{"formula": "Pd8Bi2Sb", "sg": "Immm", "xc": "r²SCAN", "average Bader charge of Pd [e]": -0.22, "average Bader charge of Bi [e]": 0.58, "average Bader charge of Sb [e]": 0.60}
{"formula": "K3Na3VCl8", "sg": "R-3m", "xc": "r2SCAN+U+rVV10", "average Bader charge of K [e]": 0.85, "average Bader charge of Na [e]": 0.88, "average Bader charge of V [e]": 1.45, "average Bader charge of Cl [e]": -0.83}
{"formula": "C6H8FeN4O3", "sg": "P-1", "xc": "r2SCAN+rVV10", "average Bader charge of Fe [e]": 1.04, "average Bader charge of C [e]": 0.53, "average Bader charge of O [e]": -0.73, "average Bader charge of N [e]": -0.67, "average Bader charge of H [e]": 0.08}
{"formula": "Sc3Rh2Ir", "sg": "P-3m1", "xc": "r²SCAN", "average Bader charge of Sc [e]": 1.60, "average Bader charge of Rh [e]": -1.42, "average Bader charge of Ir [e]": -1.95}
{"formula": "Zr4Cr4Si7", "sg": "I4/mmm", "xc": "r²SCAN", "average Bader charge of Zr [e]": 1.43, "average Bader charge of Cr [e]": 0.41, "average Bader charge of Si [e]": -1.05}
{"formula": "C18H10Cl8CuF4N2S2", "sg": "P-1", "xc": "r2SCAN+rVV10", "average Bader charge of N [e]": -1.31, "average Bader charge of H [e]": 0.12, "average Bader charge of Cu [e]": 1.02, "average Bader charge of C [e]": 0.28, "average Bader charge of S [e]": 0.23, "average Bader charge of Cl [e]": -0.30}
{"formula": "LaScAgAl", "sg": "F-43m", "xc": "r²SCAN", "average Bader charge of La [e]": 1.21, "average Bader charge of Sc [e]": 1.42, "average Bader charge of Ag [e]": -1.19, "average Bader charge of Al [e]": -1.44}
{"formula": "Y8GeSb5", "sg": "I-4", "xc": "r2SCAN+rVV10", "average Bader charge of Y [e]": 1.51, "average Bader charge of Ge [e]": -2.24, "average Bader charge of Sb [e]": -1.96}
{"formula": "YSc4S4", "sg": "C2/m", "xc": "r²SCAN", "average Bader charge of Y [e]": 1.70, "average Bader charge of Sc [e]": 1.33, "average Bader charge of S [e]": -1.75}
{"formula": "Ta5VRu6", "sg": "Immm", "xc": "r²SCAN", "average Bader charge of Ta [e]": 1.24, "average Bader charge of V [e]": 0.92, "average Bader charge of Ru [e]": -1.19}
{"formula": "HfMo2Be9", "sg": "R-3m", "xc": "r²SCAN", "average Bader charge of Hf [e]": 1.34, "average Bader charge of Mo [e]": -0.64, "average Bader charge of Be [e]": -0.01}
{"formula": "YMg2GeN", "sg": "P4/mmm", "xc": "r²SCAN", "average Bader charge of Y [e]": 1.72, "average Bader charge of Mg [e]": 1.62, "average Bader charge of Ge [e]": -2.56, "average Bader charge of N [e]": -2.41}
{"formula": "barium gadolinium niobate (Ba2GdNbO6)", "sg": "I4/m", "xc": "r²SCAN", "average Bader charge of Ba [e]": 1.58, "average Bader charge of Gd [e]": 2.12, "average Bader charge of Nb [e]": 2.86, "average Bader charge of O [e]": -1.36}
{"formula": "Cd(NH3)2I2", "sg": "C2/m", "xc": "r2SCAN+rVV10", "average Bader charge of Cd [e]": 1.07, "average Bader charge of N [e]": -1.16, "average Bader charge of H [e]": 0.42, "average Bader charge of I [e]": -0.62}
{"formula": "NiCu2Au", "sg": "Pmmm", "xc": "r²SCAN", "average Bader charge of Ni [e]": 0.03, "average Bader charge of Cu [e]": 0.19, "average Bader charge of Au [e]": -0.40}
{"formula": "ZrOSCl6", "sg": "P2_1/c", "xc": "r2SCAN+rVV10", "average Bader charge of Zr [e]": 2.46, "average Bader charge of O [e]": -1.33, "average Bader charge of S [e]": 1.73, "average Bader charge of Cl [e]": -0.48}
{"formula": "Ni4PtZn5", "sg": "P4/mmm", "xc": "r²SCAN", "average Bader charge of Ni [e]": -0.23, "average Bader charge of Pt [e]": -0.64, "average Bader charge of Zn [e]": 0.32}
{"formula": "Nb12GaSn3", "sg": "Pmmm", "xc": "r²SCAN", "average Bader charge of Nb [e]": 0.32, "average Bader charge of Ga [e]": -0.81, "average Bader charge of Sn [e]": -1.00}
{"formula": "WPd7", "sg": "I4/mmm", "xc": "r²SCAN", "average Bader charge of W [e]": 1.20, "average Bader charge of Pd [e]": -0.17}
{"formula": "Mo2Co3Ir3", "sg": "Pm", "xc": "r²SCAN", "average Bader charge of Mo [e]": 1.00, "average Bader charge of Co [e]": 0.11, "average Bader charge of Ir [e]": -0.78}
{"formula": "Na2CuMnI6", "sg": "R3", "xc": "r2SCAN+U+rVV10", "average Bader charge of Na [e]": 0.86, "average Bader charge of Cu [e]": 0.48, "average Bader charge of Mn [e]": 1.21, "average Bader charge of I [e]": -0.57}
{"formula": "Ba4HfIr3O12", "sg": "R-3m", "xc": "r²SCAN", "average Bader charge of Ba [e]": 1.62, "average Bader charge of Hf [e]": 2.65, "average Bader charge of Ir [e]": 1.66, "average Bader charge of O [e]": -1.18}
{"formula": "Zr3Ag2In4", "sg": "C2/m", "xc": "r²SCAN", "average Bader charge of Zr [e]": 1.15, "average Bader charge of Ag [e]": -0.81, "average Bader charge of In [e]": -0.46}
{"formula": "ordered Sr0.5Ca0.5LaS2", "sg": "P2/m", "xc": "r2SCAN+rVV10", "average Bader charge of Sr [e]": 1.43, "average Bader charge of Ca [e]": 1.47, "average Bader charge of La [e]": 1.64, "average Bader charge of S [e]": -1.55}
{"formula": "Y2Ni3Ge", "sg": "P6_3/mmc", "xc": "r²SCAN", "average Bader charge of Y [e]": 1.52, "average Bader charge of Ni [e]": -0.74, "average Bader charge of Ge [e]": -0.83}
{"formula": "C2H6CsNO4S2", "sg": "P2_1/c", "xc": "r2SCAN+rVV10", "average Bader charge of Cs [e]": 0.92, "average Bader charge of C [e]": -0.21, "average Bader charge of O [e]": -1.41, "average Bader charge of N [e]": -1.76, "average Bader charge of H [e]": 0.09, "average Bader charge of S [e]": 3.17}
{"formula": "Y3Pt2Si4", "sg": "C2/m", "xc": "r²SCAN", "average Bader charge of Y [e]": 1.80, "average Bader charge of Pt [e]": -2.24, "average Bader charge of Si [e]": -0.23}
{"formula": "CoAl2Si2", "sg": "C2/m", "xc": "r²SCAN", "average Bader charge of Co [e]": -2.33, "average Bader charge of Al [e]": 1.88, "average Bader charge of Si [e]": -0.71}
{"formula": "Ca2NiIr4P3", "sg": "P-4m2", "xc": "r²SCAN", "average Bader charge of Ca [e]": 1.41, "average Bader charge of Ni [e]": 0.14, "average Bader charge of Ir [e]": -0.62, "average Bader charge of P [e]": -0.16}
{"formula": "Sr2NiTeO6", "sg": "Fm-3m", "xc": "r2SCAN+U", "average Bader charge of Sr [e]": 1.65, "average Bader charge of Ni [e]": 1.42, "average Bader charge of Te [e]": 3.46, "average Bader charge of O [e]": -1.36}
{"formula": "Hf6MnZn5", "sg": "Immm", "xc": "r²SCAN", "average Bader charge of Hf [e]": 1.14, "average Bader charge of Mn [e]": -1.44, "average Bader charge of Zn [e]": -1.07}
{"formula": "TaCrB4", "sg": "P6/mmm", "xc": "r²SCAN", "average Bader charge of Ta [e]": 1.56, "average Bader charge of Cr [e]": 1.11, "average Bader charge of B [e]": -0.67}